DFT results

compound; symmetry; system; method; remark; result
Fr2ScTlBr6; Fm-3m; neutral Tl interstitial, 30-atom cell; TM; -; "calculated largest gap near E_F 2.470 eV; calculated HOMO-LUMO gap 0.000 eV"
W4Mo5; I4/mmm, #139; vanadium incorporated on the tungsten sublattice, V doping level: 25%; r2SCAN+SOC; -; density of states within about 0.4 eV of the Fermi energy 0.481 states/eV per atom
Na2AgTlF6; R3, #146; neutral missing sodium atom (site 2 of 2), 30-atom supercell; r2SCAN; -; "M_tot per cell 1 Bohr magnetons; maximum spin magnetic moment on a single atom 0.460 Bohr magnetons"
vanadium monoxide; -; (11-20)-oriented film, around 9 angstroms thick, outermost oxygen swapped out for selenium; PBEsol+DMFT; -; "long-time d-shell moment in the paramagnet (maximum over sites) 0.475 Bohr magnetons; largest instantaneous d-shell magnetic moment 1.852 Bohr magnetons; mass enhancement m*/m 1.642"
BeZn3S2Se2; Cmm2, #35; neutral missing sulfur atom, 32-atom supercell; HSEsol; -; "calculated largest gap near E_F 3.044 eV; calculated HOMO-LUMO gap 3.044 eV"
(110)-oriented Ir3CuAl4 surface; P4/mmm, #123; thickness t = 10.5 Å; PBEsol; doubtful; density of states within about 0.2 eV of the Fermi energy 0.372 states/eV per atom
La2AgSi3; P-6m2, #187; -; PBEsol; -; V/N 22.0 Å3/atom
MgHfPt2As2; I-42d; -; HSE06; doubtful: it includes the strain energy of another functional's geometry; formation energy -0.99 eV per atom
MgF2; Pbcn; (010) surface, 5.6 Å film; WC; doubtful: it includes the strain energy of another functional's geometry; surface energy 0.87 J m-2
Sr3MnN3; Cmcm, #63; neutral nitrogen self-interstitial, 28-atom supercell; HSE06; -; "calculated largest gap near E_F 1.298 eV; calculated HOMO-LUMO gap 1.298 eV; M_tot per cell 1 Bohr magnetons; maximum spin magnetic moment on a single atom 1.869 Bohr magnetons"
Y3SeS2; P-3m1; Hf substituting for Y (next to 6 S), 1 in 12; r2SCAN+SOC; -; density of states within about 0.4 eV of the Fermi energy 0.478 states/eV per atom
MoNiP; Pnma, #62; -; PBEsol+DMFT; -; "long-time d-shell moment in the paramagnet (maximum over sites) 0.218 Bohr magnetons; largest instantaneous d-shell magnetic moment 1.768 Bohr magnetons"